Q: What does transition-state theory on ωB97M(2)//ωB97M-V give for the gas-phase reaction S(OEt)2 → S(OH)(OEt) + C2H4 (remark: not checked against measurements)?
A: The log10 of the high-pressure rate constant in s⁻¹ (200 °C) is -13.6, the log10 of the high-pressure rate constant in s⁻¹ (300 °C) is -8.8 and the log10 of the high-pressure rate constant in s⁻¹ (400 °C) is -5.4.

Q: What does transition-state theory on r2SCAN-D4//PBE0-D3(BJ) give for the gas-phase reaction HfCl3(NMe2) → HfHCl3 + MeN=CH2 (remark: not checked against measurements; the saddle lies below the separated products)?
A: The log10 of the high-pressure rate constant in s⁻¹ (200 °C) is -7.9, the log10 of the high-pressure rate constant in s⁻¹ (300 °C) is -4.2 and the log10 of the high-pressure rate constant in s⁻¹ (400 °C) is -1.6.

Q: What does transition-state theory on CCSD(T)//PBE0-D3(BJ) give for the gas-phase reaction SeH(hmds) → Se + SiMe3(NHSiMe3) (hmds: bis(trimethylsilyl)amido) (remark: not checked against measurements; the products need a change of spin)?
A: The log10 of the high-pressure rate constant in s⁻¹ (200 °C) is -2.3, the log10 of the high-pressure rate constant in s⁻¹ (300 °C) is 0.4 and the log10 of the high-pressure rate constant in s⁻¹ (400 °C) is 2.2.

Q: What does transition-state theory on ωB97M(2)//PBE0-D3(BJ) give for the gas-phase reaction SiH3(OiPr) → SiH3(OH) + propene (remark: not checked against measurements)?
A: The log10 of the high-pressure rate constant in s⁻¹ (200 °C) is -14.5, the log10 of the high-pressure rate constant in s⁻¹ (300 °C) is -9.6 and the log10 of the high-pressure rate constant in s⁻¹ (400 °C) is -6.1.

Task: estimate the transition-state theory on ωB97M(2)//PBE0-D3(BJ) result for the gas-phase reaction PH2(NH2) → PH + NH3 (remark: not checked against measurements; the products need a change of spin).
Answer: log10 of the high-pressure rate constant in s⁻¹ (200 °C) -14.0, log10 of the high-pressure rate constant in s⁻¹ (300 °C) -9.2 and log10 of the high-pressure rate constant in s⁻¹ (400 °C) -5.8

Q: What does transition-state theory on PBE0-D3(BJ) give for the gas-phase reaction Cu(NEt2) → Cu(NHEt) + C2H4 (remark: not checked against measurements)?
A: The log10 of the high-pressure rate constant in s⁻¹ (200 °C) is -10.3, the log10 of the high-pressure rate constant in s⁻¹ (300 °C) is -6.1 and the log10 of the high-pressure rate constant in s⁻¹ (400 °C) is -3.2.

Task: estimate the transition-state theory on ωB97M(2)//PBE0-D3(BJ) result for the gas-phase reaction La(OMe)3 → LaH(OMe)2 + HCHO (remark: not checked against measurements; the saddle lies below the separated products; a lower saddle may have been missed).
Answer: log10 of the high-pressure rate constant in s⁻¹ (200 °C) -11.4, log10 of the high-pressure rate constant in s⁻¹ (300 °C) -6.2 and log10 of the high-pressure rate constant in s⁻¹ (400 °C) -2.5

Task: estimate the transition-state theory on ωB97M(2)//PBE0-D3(BJ) result for the gas-phase reaction TeH(NEt2) → TeH(NHEt) + C2H4 (remark: not checked against measurements).
Answer: log10 of the high-pressure rate constant in s⁻¹ (200 °C) -16.4, log10 of the high-pressure rate constant in s⁻¹ (300 °C) -11.1 and log10 of the high-pressure rate constant in s⁻¹ (400 °C) -7.4

Task: estimate the transition-state theory on PBE0-D3(BJ)//ωB97M-V result for the gas-phase reaction Zr(NHMe)4 → ZrH(NHMe)3 + HN=CH2 (remark: not checked against measurements; the saddle lies below the separated products).
Answer: log10 of the high-pressure rate constant in s⁻¹ (200 °C) -7.0, log10 of the high-pressure rate constant in s⁻¹ (300 °C) -3.6 and log10 of the high-pressure rate constant in s⁻¹ (400 °C) -1.1

Q: What does transition-state theory on PBE0-D3(BJ) give for the gas-phase reaction BMe2(NHMe) → BHMe2 + HN=CH2 (remark: not checked against measurements; the saddle lies below the separated products)?
A: The log10 of the high-pressure rate constant in s⁻¹ (200 °C) is -15.8, the log10 of the high-pressure rate constant in s⁻¹ (300 °C) is -10.7 and the log10 of the high-pressure rate constant in s⁻¹ (400 °C) is -7.2.

Q: What does transition-state theory on ωB97M(2)//PBE0-D3(BJ) give for the gas-phase reaction MoO(NMe2)4 → Mo(O)H(NMe2)3 + MeN=CH2 (remark: not checked against measurements)?
A: The log10 of the high-pressure rate constant in s⁻¹ (200 °C) is -6.9, the log10 of the high-pressure rate constant in s⁻¹ (300 °C) is -3.5 and the log10 of the high-pressure rate constant in s⁻¹ (400 °C) is -1.1.

Task: estimate the transition-state theory on PBE0-D3(BJ) result for the gas-phase reaction Sb(NiPr2)3 → SbH(NiPr2)2 + iPrN=CMe2 (remark: not checked against measurements).
Answer: log10 of the high-pressure rate constant in s⁻¹ (200 °C) -10.2, log10 of the high-pressure rate constant in s⁻¹ (300 °C) -6.0 and log10 of the high-pressure rate constant in s⁻¹ (400 °C) -3.1

Q: What does transition-state theory on CCSD(T)//PBE0-D3(BJ) give for the gas-phase reaction SeH(NHMe) → Se + MeNH2 (remark: not checked against measurements; the products need a change of spin)?
A: The log10 of the high-pressure rate constant in s⁻¹ (200 °C) is -3.0, the log10 of the high-pressure rate constant in s⁻¹ (300 °C) is -0.2 and the log10 of the high-pressure rate constant in s⁻¹ (400 °C) is 1.8.

Task: estimate the transition-state theory on ωB97M(2)//PBE0-D3(BJ) result for the gas-phase reaction GeCl3(NMe2) → GeHCl3 + MeN=CH2 (remark: not checked against measurements).
Answer: log10 of the high-pressure rate constant in s⁻¹ (200 °C) -21.6, log10 of the high-pressure rate constant in s⁻¹ (300 °C) -15.5 and log10 of the high-pressure rate constant in s⁻¹ (400 °C) -11.2

Q: What does transition-state theory on PBE0-D3(BJ) give for the gas-phase reaction TaF4(NEt2) → TaHF4 + EtN=CHMe (remark: not checked against measurements; the saddle lies below the separated products)?
A: The log10 of the high-pressure rate constant in s⁻¹ (200 °C) is -6.3, the log10 of the high-pressure rate constant in s⁻¹ (300 °C) is -2.9 and the log10 of the high-pressure rate constant in s⁻¹ (400 °C) is -0.4.

Q: What does transition-state theory on ωB97M(2)//PBE0-D3(BJ) give for the gas-phase reaction TiCpH(NMe2)2 → TiCp(NMe2) + HNMe2 (remark: not checked against measurements; the saddle lies below the separated products; the program warned about an electronic state; the products need a change of spin)?
A: The log10 of the high-pressure rate constant in s⁻¹ (200 °C) is -5.5, the log10 of the high-pressure rate constant in s⁻¹ (300 °C) is -2.2 and the log10 of the high-pressure rate constant in s⁻¹ (400 °C) is 0.1.

Q: What does transition-state theory on PBE0-D3(BJ) give for the gas-phase reaction PH2(OSiMe3) → PH + SiMe3(OH) (remark: not checked against measurements; the products need a change of spin)?
A: The log10 of the high-pressure rate constant in s⁻¹ (200 °C) is -16.0, the log10 of the high-pressure rate constant in s⁻¹ (300 °C) is -10.8 and the log10 of the high-pressure rate constant in s⁻¹ (400 °C) is -7.2.

Task: estimate the transition-state theory on ωB97M-V//PBE0-D3(BJ) result for the gas-phase reaction AlH2(NiPr2) → AlH3 + iPrN=CMe2 (remark: not checked against measurements; the saddle lies below the separated products).
Answer: log10 of the high-pressure rate constant in s⁻¹ (200 °C) -1.1, log10 of the high-pressure rate constant in s⁻¹ (300 °C) 1.4 and log10 of the high-pressure rate constant in s⁻¹ (400 °C) 3.2

Q: What does transition-state theory on PBE0-D3(BJ) give for the gas-phase reaction Ti(OEt)4 → Ti(OH)(OEt)3 + C2H4 (remark: not checked against measurements)?
A: The log10 of the high-pressure rate constant in s⁻¹ (200 °C) is -15.9, the log10 of the high-pressure rate constant in s⁻¹ (300 °C) is -10.8 and the log10 of the high-pressure rate constant in s⁻¹ (400 °C) is -7.1.

Task: estimate the transition-state theory on ωB97M-V//PBE0-D3(BJ) result for the gas-phase reaction GeCl3(StBu) → GeCl3(SH) + Me2C=CH2 (remark: not checked against measurements).
Answer: log10 of the high-pressure rate constant in s⁻¹ (200 °C) -5.5, log10 of the high-pressure rate constant in s⁻¹ (300 °C) -2.0 and log10 of the high-pressure rate constant in s⁻¹ (400 °C) 0.4

Q: What does transition-state theory on CCSD(T)//PBE0-D3(BJ) give for the gas-phase reaction Pb(NEtMe)2 → PbH(NEtMe) + MeN=CHMe (remark: not checked against measurements)?
A: The log10 of the high-pressure rate constant in s⁻¹ (200 °C) is 0.5, the log10 of the high-pressure rate constant in s⁻¹ (300 °C) is 2.8 and the log10 of the high-pressure rate constant in s⁻¹ (400 °C) is 4.5.

Task: estimate the transition-state theory on CCSD(T)//PBE0-D3(BJ) result for the gas-phase reaction AlMe2(OtBu) → AlMe2(OH) + Me2C=CH2 (remark: not checked against measurements).
Answer: log10 of the high-pressure rate constant in s⁻¹ (200 °C) -15.3, log10 of the high-pressure rate constant in s⁻¹ (300 °C) -10.3 and log10 of the high-pressure rate constant in s⁻¹ (400 °C) -6.7

Q: What does transition-state theory on PBE0-D3(BJ) give for the gas-phase reaction Ta(iPr)Cl4 → TaHCl4 + propene (remark: not checked against measurements; the saddle lies below the separated products)?
A: The log10 of the high-pressure rate constant in s⁻¹ (200 °C) is 1.1, the log10 of the high-pressure rate constant in s⁻¹ (300 °C) is 3.2 and the log10 of the high-pressure rate constant in s⁻¹ (400 °C) is 4.6.

Task: estimate the transition-state theory on CCSD(T)//PBE0-D3(BJ) result for the gas-phase reaction SiCl3(NHtBu) → SiCl3(NH2) + Me2C=CH2 (remark: not checked against measurements).
Answer: log10 of the high-pressure rate constant in s⁻¹ (200 °C) -17.3, log10 of the high-pressure rate constant in s⁻¹ (300 °C) -11.8 and log10 of the high-pressure rate constant in s⁻¹ (400 °C) -8.0